Computed values

| compound | symmetry | case | method | remark | result |
|---|---|---|---|---|---|
| monoclinic Ge$_{8}$SSe$_{7}$ | Cm | - | RPBE | - | calculated smallest direct gap 0.969 eV |
| NbZrTi2Si4 | Pmmm | - | PBE | - | density of states within about 0.2 eV of the Fermi level 0.535 states/eV per atom |
| trigonal NbHfTiN$_{3}$ | P3m1 | on the lattice of TiTaNbN3 | PBE | - | density of states within about 0.2 eV of the Fermi level 0.379 states/eV per atom |
| rhombohedral Nb$_{3}$Na$_{2}$S$_{6}$ | R32 | +2% uniaxial strain along [0001] | PBE | doubtful | density of states within about 0.4 eV of the Fermi level 0.302 states/eV per atom |
| Hf3Si3N8 | P-6 | - | PBEsol | - | mean electron effective mass 0.43 electron masses |
| monoclinic ZrHfCo$_{4}$Si$_{4}$ | C2/m | +0.75% biaxial strain in the (100) plane | PBEsol | - | density of states within about 0.2 eV of the Fermi level 0.564 states/eV per atom |
| Ga2AlSb3 | P3m1 | +1.6% biaxial strain in the (0001) plane, other dimensions held | PBE | - | energy relative to the unstrained cell 4.857 meV/atom; mean in-plane stress, positive in tension 1.663 GPa |
| hexagonal W$_{2}$NbC$_{3}$ | P$\bar{6}$m2 | P3m1 order with 33% unlike pairs | PET-OMat-S (machine-learned potential) | - | lowest optical phonon at the zone centre (negative if imaginary) 76.77 cm⁻¹ |
| orthorhombic GaCu$_{3}$Ni$_{3}$Ta | Pmmm | -2.4% uniaxial strain along [100] | PET-OMat-S (machine-learned potential) | - | energy relative to the unstrained cell 0.999 meV/atom; uniaxial stress, positive in tension -1.007 GPa |
| boron nitride | - | 2D sheet, +3% biaxial strain in its plane | PBEsol | without LO-TO splitting | highest zone-center phonon frequency 1205 cm⁻¹ |
| orthorhombic VMnKO$_{4}$ | Pnma | - | r²SCAN | - | net magnetic moment 0.0 μB per atom |
| orthorhombic W$_{2}$GeSi$_{3}$ | Cmmm | -1% uniaxial strain along [100] | SevenNet-0 (machine-learned potential) | - | energy relative to the unstrained cell 0.543 meV/atom; uniaxial stress, positive in tension -1.242 GPa |